bare molybdenum(110), MoO2Cl2 adsorbed on a full inhibitor layer of benzenethiol (bound by PhSH → C6H5* + S* + ½ H2; 2.0 per nm²), 1.54 nm² supercell / r2SCAN+rVV10 / closest O···Mo contact, O of the molecule to Mo of the surface: 2.07 Å / nearest-neighbor distance from the molecule's Mo to inhibitor S: 2.45 Å / precursor Mo height relative to the top of the undisturbed layer (highest heavy atom): 0.7 Å / net Bader charge of the adsorbed molecule: -1.00 e